First-principles data

With PBEsol, we obtain for TiTaO4 (Cmmm) a volume of 11 Å³ per atom.
With PBE+D3(BJ), we obtain for AlB7N8 (Pmm2) a volume of 10 Å³ per atom.